compound  symmetry  case  method  remark  result
CaPtN  P42/mmc  +1.5% biaxial strain in the (110) plane  r²SCAN  without LO-TO splitting  highest zone-center phonon frequency 878 cm⁻¹
SrIrCuZn  R3m, No. 160  uniaxial [1-100] strain of -1%  r²SCAN  -  volume 21.1 Å³ per atom
trigonal BaSi2  P-3m1  +1.8% shear strain between [0001] and [1-100]  PBEsol  -  lowest optical phonon at the zone centre (negative if imaginary) 138.4 cm⁻¹; electron-phonon coupling constant λ 0.421; electrons' mean free path at 300 K 7.818 nm
Mg3CdTeS3  R3m, No. 160  uniaxial [11-20] strain of -0.5%  r²SCAN  -  volume 25.7 Å³ per atom
EuMn2Sb2  P-3m1, No. 164  -  PBEsol  not the ground state  volume 23.2 Å³ per atom
SrCaMn4Ge4  Cmmm, No. 65  -  r²SCAN  -  net magnetic moment 1.57 μB per atom
TaRuAgCu  Pmmm, No. 47  -  AM05  -  volume 14.6 Å³ per atom
MgBe2ZnSe4  P-42m, No. 111  -  PBEsol  -  volume 20.3 Å³ per atom